Compound & Symmetry & Theory & Result \\
\hline
Co2N & Pnnm & PBEsol+DMFT & maximum PM-phase persistent d-shell moment 0.302 μB; max. instantaneous d moment 1.548 μB; quasiparticle mass enhancement 1/Z 1.648 \\
CaRuGa2 & P4/mmm & PBEsol+DMFT & maximum PM-phase persistent d-shell moment 0.076 μB; max. instantaneous d moment 1.452 μB; quasiparticle mass enhancement 1/Z 1.062 \\
Cs2BaMnBr6 & P-3m1 & PBEsol+DMFT & maximum PM-phase persistent d-shell moment 4.878 μB; max. instantaneous d moment 4.890 μB \\
ordered W1.5Mo0.5AlC & P3m1 & PBEsol+DMFT & maximum PM-phase persistent d-shell moment 0.141 μB; max. instantaneous d moment 1.752 μB; quasiparticle mass enhancement 1/Z 1.031 \\